LaTi2Al20 (space group Fd-3m), (100) surface, ending in 4 Al over Al and, on the other side, ending in 2 Al over LaAl4
functional: DFT-r2SCAN
mean surface excess energy per unit area: 1.29 J/m²
directionally averaged mean tensile surface stress f: 2.1 N/m

SrCaZn2F8 (space group I-4, No. 82), (101) facet, terminated by F over Zn, F, F and SrF and, on the other side, terminated by F over Zn
functional: DFT-r2SCAN
mean surface excess energy per unit area: 0.64 J/m²
E_SS − E_V (filled surface states): 0.68 eV
directionally averaged mean tensile surface stress f: 0.8 N/m

CdIn4Sb4S (space group R3m, No. 160), (10-11) facet, terminated by In over S and, on the other side, terminated by Sb over In and Sb
functional: r2SCAN+rVV10
mean surface excess energy per unit area: 0.63 J/m²
directionally averaged mean tensile surface stress f: 0.4 N/m

Ba4Ir3O10 (space group Cmce), (021) surface, ending in Ir over BaO and, on the other side, ending in BaO over Ba
functional: DFT-r2SCAN
mean surface excess energy per unit area: 1.07 J/m²
directionally averaged mean tensile surface stress f: 1.0 N/m

AgGeSiP3 (space group Cm, No. 8), (001) facet, terminated by P over Ge and, on the other side, terminated by Ag over P
functional: DFT-r2SCAN
mean surface excess energy per unit area: 0.67 J/m²
directionally averaged mean tensile surface stress f: 1.7 N/m

ordered Ta0.2Nb0.8C (space group Immm, No. 71), (011) facet, terminated by a half-occupied layer of Nb over C, Nb, C, Nb, C and Nb and, on the other side, terminated by a half-occupied layer of Nb over C and Ta
functional: DFT-r2SCAN
mean surface excess energy per unit area: 2.29 J/m²
directionally averaged mean tensile surface stress f: 1.3 N/m

CaCrOTe2 (space group C2/m, No. 12), (001) facet, terminated by a half-occupied layer of Te over Ca and, on the other side, terminated by a half-occupied layer of Te over Te and Cr
functional: DFT-r2SCAN
mean surface excess energy per unit area: 0.35 J/m²
directionally averaged mean tensile surface stress f: 0.6 N/m

Y3MgRuIr2Zn2 (space group Amm2), (031) surface, ending in Zn over Y and, on the other side, ending in MgZn over RuIr2
functional: DFT-r2SCAN
mean surface excess energy per unit area: 1.37 J/m²
directionally averaged mean tensile surface stress f: 1.5 N/m

Y5Rh4Ir (space group P4/mmm, No. 123), (100) facet, terminated by 5 Y over Rh4Ir and, on the other side, terminated by Rh4Ir over 5 Y
functional: DFT-r2SCAN
mean surface excess energy per unit area: 2.06 J/m²
directionally averaged mean tensile surface stress f: -0.4 N/m

monoclinic barium iridate (space group C2/m, No. 12), (20-1) facet, terminated by 2 O (out of IrO2) over Ir and, on the other side, terminated by Ir (out of IrO2) over BaO
functional: DFT-r2SCAN
mean surface excess energy per unit area: 0.99 J/m²
directionally averaged mean tensile surface stress f: 0.5 N/m

Y5Pt3 (space group P63/mcm), (10-11) surface, ending in YPt over Y and, on the other side, ending in Y over Pt
functional: DFT-r2SCAN
mean surface excess energy per unit area: 1.10 J/m²
directionally averaged mean tensile surface stress f: 0.4 N/m

Y2CoF8 (space group C2/m, No. 12), (001) facet, terminated by F over 2 F and, on the other side, terminated by F (out of 3 F) over Co
functional: r2SCAN+U
mean surface excess energy per unit area: 0.73 J/m²
E_SS − E_V (filled surface states): 0.96 eV
offset of the empty surface band minimum below the bulk CBM: 0.11 eV
directionally averaged mean tensile surface stress f: 0.7 N/m

ZrRu6P4 (space group P-6m2, No. 187), (10-10) facet, terminated by a half-occupied layer of Ru over 2 P and, on the other side, terminated by a half-occupied layer of Ru over 2 Ru
functional: DFT-r2SCAN
mean surface excess energy per unit area: 2.33 J/m²
directionally averaged mean tensile surface stress f: 1.7 N/m

CeB2C (space group R-3m, No. 166), (10-11) facet, terminated by B2C over Ce and, on the other side, terminated by Ce over 2 B
functional: DFT-r2SCAN
mean surface excess energy per unit area: 1.89 J/m²
directionally averaged mean tensile surface stress f: 0.2 N/m

Ni4TiGeO8 (space group F-43m, No. 216), (100) facet, terminated by a half-occupied layer of Ni2O4 over Ge and, on the other side, terminated by a half-occupied layer of Ni2O4 over Ti
functional: r2SCAN+U
mean surface excess energy per unit area: 1.60 J/m²
E_SS − E_V (filled surface states): 0.54 eV
offset of the empty surface band minimum below the bulk CBM: 0.22 eV
directionally averaged mean tensile surface stress f: -0.5 N/m

Sc6Sn2O (space group Fm-3m, No. 225), (100) facet, terminated by Sc2Sn2 over Sc4O and, on the other side, terminated by Sc4O over Sc2Sn2
functional: DFT-r2SCAN
mean surface excess energy per unit area: 1.12 J/m²
directionally averaged mean tensile surface stress f: 2.1 N/m

Na2Ti2Sb2O (space group I4/mmm, No. 139), (101) facet, terminated by a half-occupied layer of Na over TiO and, on the other side, terminated by a half-occupied layer of Na over Sb
functional: DFT-r2SCAN
mean surface excess energy per unit area: 0.79 J/m²
directionally averaged mean tensile surface stress f: 0.5 N/m

Ni3O4 (space group Cmmm), (111) surface, ending in Ni over O and, on the other side, ending in O over O and 2 Ni
functional: r2SCAN+U
mean surface excess energy per unit area: 1.68 J/m²
offset of the empty surface band minimum below the bulk CBM: 0.60 eV
directionally averaged mean tensile surface stress f: 1.7 N/m

β-W-type Nb3In, (110) facet, terminated by a half-occupied layer of Nb over In and, on the other side, terminated by a half-occupied layer of Nb over Nb and Nb
functional: DFT-r2SCAN
mean surface excess energy per unit area: 2.08 J/m²
directionally averaged mean tensile surface stress f: 1.5 N/m

SrCaGa2N2 (space group P4mm, No. 99), (001) facet, terminated by Ca over N and, on the other side, terminated by Sr over N
functional: DFT-r2SCAN
mean surface excess energy per unit area: 0.77 J/m²
directionally averaged mean tensile surface stress f: 2.3 N/m

Ti2PbC (space group P63/mmc), (0001) surface, ending in Pb over Ti and, on the other side, ending in Ti over C
functional: DFT-r2SCAN
mean surface excess energy per unit area: 1.54 J/m²
directionally averaged mean tensile surface stress f: 2.3 N/m

Ho2NiSn6 (space group Cmmm), (010) surface, ending in 2 Sn over Ni and, on the other side, ending in Ho over Sn
functional: DFT-r2SCAN
mean surface excess energy per unit area: 0.89 J/m²
directionally averaged mean tensile surface stress f: -0.2 N/m

Ti6Pb2O (space group P-3m1, No. 164), (10-11) facet, terminated by a half-occupied layer of Pb over Ti and, on the other side, terminated by a half-occupied layer of Pb over 2 Ti
functional: DFT-r2SCAN
mean surface excess energy per unit area: 1.63 J/m²
directionally averaged mean tensile surface stress f: 1.5 N/m

C15 LuRh2, (311) facet, terminated by Rh over Lu and, on the other side, terminated by Lu over 3 Rh
functional: DFT-r2SCAN
mean surface excess energy per unit area: 2.01 J/m²
directionally averaged mean tensile surface stress f: 2.4 N/m

Cu2CdGeTeSe3 (space group Cm, No. 8), (110) facet, terminated by a half-occupied layer of Te over Cu and, on the other side, terminated by a half-occupied layer of Te over Cd
functional: r2SCAN+rVV10
mean surface excess energy per unit area: 0.61 J/m²
directionally averaged mean tensile surface stress f: 0.5 N/m

silver(I) arsenate (Ag3AsO4) (space group P-43n, No. 218), (211) facet, terminated by 2 O over Ag and, on the other side, terminated by O over Ag
functional: DFT-r2SCAN
mean surface excess energy per unit area: 0.54 J/m²
directionally averaged mean tensile surface stress f: 0.0 N/m

Mn4GaAl (space group P-1), (010) surface, ending in Ga over Mn and, on the other side, ending in Mn over Mn and Al
functional: DFT-r2SCAN
mean surface excess energy per unit area: 1.76 J/m²
directionally averaged mean tensile surface stress f: 1.1 N/m

BaAgZn (space group P-6m2), (0001) surface, ending in Ba over AgZn and, on the other side, ending in AgZn over Ba
functional: DFT-r2SCAN
mean surface excess energy per unit area: 0.63 J/m²
directionally averaged mean tensile surface stress f: 0.2 N/m

Ti5C4N (space group R-3m, No. 166), (10-11) facet, terminated by N over Ti and, on the other side, terminated by Ti over C, Ti, C, Ti, C, Ti and C
functional: DFT-r2SCAN
mean surface excess energy per unit area: 4.03 J/m²
directionally averaged mean tensile surface stress f: -0.6 N/m

Sr(VO)2(AsO4)2 (space group P2_12_12_1, No. 19), (011) facet, terminated by O3As (out of O5As) over O, As (out of OAs2) and O and, on the other side, terminated by OAs (out of OAs2) over 2 O (out of O5As) and OAs
functional: r2SCAN+U
mean surface excess energy per unit area: 0.83 J/m²
offset of the empty surface band minimum below the bulk CBM: 0.36 eV
directionally averaged mean tensile surface stress f: 0.3 N/m

HfTi6Sn4 (space group R-3m, No. 166), (10-11) facet, terminated by TiSn over Hf and, on the other side, terminated by Sn over 2 Ti
functional: DFT-r2SCAN
mean surface excess energy per unit area: 1.56 J/m²
directionally averaged mean tensile surface stress f: 1.5 N/m

Hf3Zr3GaSb2 (space group P-62m, No. 189), (0001) facet, terminated by Zr3Ga over Hf3Sb2 and, on the other side, terminated by Hf3Sb2 over Zr3Ga
functional: DFT-r2SCAN
mean surface excess energy per unit area: 1.90 J/m²
directionally averaged mean tensile surface stress f: 1.5 N/m